First-principles data

- Ga2BP3 [Cm, no. 8], (010) surface, 5.4 Å film: r2SCAN surface energy per unit area 1.00 J/m^2